Compound & Space group & System & experimental value & Method & Remark & Result \\
\hline
HfZrSnS6 & P3m1 & +2% biaxial strain in the (0001) plane & - & PET-OMAD-S+D3(BJ) (machine-learned potential) & - & atomic volume 21 Å3/atom \\
GeO & - & 2D slab & - & r²SCAN & - & highest phonon frequency at q = 0 for the cell used in the calculation 597.2 1/cm \\
Sn$_{7}$Si & P3m1, No. 156 & -1.5% equibiaxial strain in (0001) & - & PBEsol & - & E$_{strained}$ − E$_{unstrained}$ 4.835 meV atom⁻¹; mean biaxial stress (tension positive) -1.554 GPa \\
MgZn$_{5}$S$_{6}$ & R3, No. 146 & - & - & PBEsol & - & density ρ 3.802 g cm⁻³; mean nearest-neighbor separation 2.330 angstrom; a-axis lattice constant 6.622 angstrom; lattice parameter c 18.75 angstrom; average S-site bond length (4 nearest neighbors) 2.343 angstrom \\
In$_{8}$N$_{7}$As & Cm, No. 8 & +1% equibiaxial strain in (100) & - & PBE & - & DOS within ~0.4 eV of E$_{F}$ 0.058 states/eV per atom; E$_{strained}$ − E$_{unstrained}$ 1.963 meV atom⁻¹; mean biaxial stress (tension positive) 1.857 GPa \\
Ta2O5 & Cmmm & -1% biaxial strain in the (001) plane & - & PBEsol & - & hole conductivity effective mass (directional harmonic mean) 2.134 m_e; E$_{strained}$ − E$_{unstrained}$ 5.675 meV atom⁻¹; mean biaxial stress (tension positive) -6.335 GPa \\
LiMnAs & P4/nmm, No. 129 & - & - & PBE & - & atomic volume 17 Å3/atom \\
ZrWO5 & I4mm & at 10 GPa & - & LDA & doubtful & hole conductivity effective mass (directional harmonic mean) 1.729 m_e \\
AlZr & P-6m2, No. 187 & - & - & PET-MAD-S 1.6 (machine-learned potential) & - & lowest zone-center optical phonon frequency (negative if imaginary) 158.5 1/cm \\
MnPd & P-6m2 & - & MnPd (P4/mmm): band gap 0 eV (metallic, no gap) & PBEsol & not the ground state & computed bandgap 0.0 eV \\
TiSi & R-3m & - & TiSi (Pnma): band gap 0 eV (metallic, no gap) & r²SCAN & - & computed bandgap 0.0 eV \\
LaPb$_{2}$NbO$_{6}$ & Amm2, No. 38 & - & - & PBEsol & - & a-axis lattice constant 7.984 angstrom; lattice parameter b 6.468 angstrom; lattice parameter c 6.798 angstrom; density ρ 7.021 g cm⁻³; mean nearest-neighbor separation 2.066 angstrom \\
Pb$_{2}$SnSe$_{2}$Te & I4mm, No. 107 & uniaxially strained by -2.25% along [100], zero transverse strain & - & PBE & - & E$_{strained}$ − E$_{unstrained}$ 3.854 meV atom⁻¹; uniaxial tensile stress (negative in compression) -1.773 GPa \\
Zn2SeTe & R-3m & - & - & AM05 & doubtful: it includes the strain energy of another functional's geometry & E$_{f}$ -0.2 eV per atom \\
BaFe$_{2}$SnO$_{6}$ & R3, No. 146 & - & - & PBE & doubtful: it includes the strain energy of another functional's geometry & E$_{f}$ -1.6 eV per atom \\
CsKPtF6 & F-43m & - & - & PBEsol & - & computed smallest direct gap 2.769 eV \\